Ag2Cu3Cl8 [C2/m] / r2SCAN+U / maximum spin moment within an atomic sphere 0.58 Bohr magnetons
HgMn(SCN)4 [I-4] / DFT-r2SCAN / maximum spin moment within an atomic sphere 3.92 Bohr magnetons